| Compound | Symmetry | Case | Method | Remark | Result |
|---|---|---|---|---|---|
| Sc2AsTe | P63/mmc | - | rev-vdW-DF2 | - | DOS within ~0.2 eV of E_F 0.552 states/eV per atom |
| SnGe3 | R-3m | +2% uniaxial strain along [11-20] | HSE06 | - | DOS within ~0.2 eV of E_F 0.028 states/eV per atom; E_strain 3.265 meV/atom; uniaxial normal stress (compression negative) 2.012 GPa |
| Zn4YCa | F-43m | - | TPSS | - | DOS within ~0.2 eV of E_F 0.445 states/eV per atom |
| In2AlP2As | P-3m1 | - | PBEsol | - | DOS within ~0.2 eV of E_F 0.436 states/eV per atom; shear modulus (VRH average) 36.70 GPa; VRH-averaged elastic modulus E 96.44 GPa; second-order elastic constant C11 134.6 GPa; second-order elastic constant C12 58.09 GPa; second-order elastic constant C13 66.98 GPa |
| Ti2N (dititanium nitride) | P63/mmc | - | r2SCAN | - | DOS within ~0.2 eV of E_F 1.019 states/eV per atom; direction-averaged ω_p 3.324 eV; ħω_p,ab 2.893 eV; intraband plasma energy for polarisation parallel to the c axis 4.051 eV; product of resistivity and electron mean free path, averaged over directions 10.02 10⁻¹⁶ Ω m²; resistivity–mean free path product in the basal plane 14.01 10⁻¹⁶ Ω m² |
| beta-GaCo | - | +6.75% shear deformation between [001] and [110] | optB88-vdW | - | DOS within ~0.2 eV of E_F 0.774 states/eV per atom; average Fermi velocity 2.479 10⁵ m/s; E_strain 16.63 meV/atom; shear stress 6.470 GPa |
| ordered ScSb0.2P0.8 | Immm | with the lattice vectors of Y5SbP4 | OFR2 | - | DOS within ~0.2 eV of E_F 0.134 states/eV per atom |
| NbHfAs | P4/nmm | - | optB88-vdW | - | DOS within ~0.2 eV of E_F 0.555 states/eV per atom |
| Ag3O | P-31m | - | PBEsol | - | DOS within ~0.2 eV of E_F 0.185 states/eV per atom |
| NbAu2 | I4/mmm | - | optB88-vdW | - | DOS within ~0.2 eV of E_F 0.795 states/eV per atom; average Fermi velocity 3.259 10⁵ m/s |
| RhSrSi6 | P4/mmm | with the lattice vectors of SrRhAl6 | vdW-DF-cx | doubtful: a control may not isolate what it is meant to, or may not be quite as described | DOS within ~0.2 eV of E_F 0.324 states/eV per atom |
| ZnPtBa | P-6m2 | - | r2SCAN | - | DOS within ~0.2 eV of E_F 0.344 states/eV per atom; average Fermi velocity 5.730 10⁵ m/s; direction-averaged ω_p 3.800 eV; ħω_p,ab 4.153 eV; intraband plasma energy for polarisation parallel to the c axis 2.969 eV; product of resistivity and electron mean free path, averaged over directions 24.63 10⁻¹⁶ Ω m² |
| ZnK3F6 | P-1 | - | HSE06 | doubtful: a missing or small moment may come from starting with too little spin, or none | DOS within ~0.2 eV of E_F 0.554 states/eV per atom |
| MgTaPt2 | Pmm2 | - | r²SCAN-L | - | DOS within ~0.2 eV of E_F 0.545 states/eV per atom; average Fermi velocity 5.251 10⁵ m/s |
| Ga3AgBa | I4mm | (001)-plane biaxial strain: +2.4%, cell clamped out of plane | PBEsol | - | DOS within ~0.2 eV of E_F 0.441 states/eV per atom; E_strain 9.010 meV/atom; mean biaxial stress (tension positive) 2.570 GPa |
| Y3La | P-6m2 | - | HSE06 | - | DOS within ~0.2 eV of E_F 1.319 states/eV per atom; average Fermi velocity 2.921 10⁵ m/s; shear modulus (VRH average) 22.60 GPa; VRH-averaged elastic modulus E 56.30 GPa; second-order elastic constant C11 68.47 GPa; second-order elastic constant C12 27.28 GPa |
| ZrHf3N | Pm-3m | - | HSE06 | - | DOS within ~0.2 eV of E_F 0.735 states/eV per atom; shear modulus (VRH average) 85.51 GPa; VRH-averaged elastic modulus E 215.6 GPa; second-order elastic constant C11 236.6 GPa; second-order elastic constant C12 106.9 GPa; second-order elastic constant C44 102.9 GPa |
| Ni5Nb | F-43m | - | r2SCAN | - | DOS within ~0.2 eV of E_F 0.717 states/eV per atom |
| VZrC | Cmmm | with the lattice vectors of TiVC | HISS | - | DOS within ~0.2 eV of E_F 0.330 states/eV per atom |
| MgCa | Pm-3m | - | HSE06 | - | DOS within ~0.2 eV of E_F 0.726 states/eV per atom; average Fermi velocity 7.040 10⁵ m/s |
| AuCaAs | P-6m2 | uniaxial strain ε = +4.5% along [1-100] | HSE06 | - | DOS within ~0.2 eV of E_F 0.172 states/eV per atom; average Fermi velocity 4.406 10⁵ m/s; E_strain 12.49 meV/atom; uniaxial normal stress (compression negative) 3.599 GPa |
| NbCaO3 | R3c | - | PBEsol | - | DOS within ~0.2 eV of E_F 0.325 states/eV per atom; shear modulus (VRH average) 63.98 GPa; VRH-averaged elastic modulus E 170.1 GPa; second-order elastic constant C11 298.1 GPa; second-order elastic constant C12 147.1 GPa; second-order elastic constant C13 137.3 GPa |
| Ti2NbIr | P42/mmc | - | WC | - | DOS within ~0.2 eV of E_F 1.102 states/eV per atom |
| SnLa3N | Imm2 | - | LDA | - | DOS within ~0.2 eV of E_F 0.678 states/eV per atom |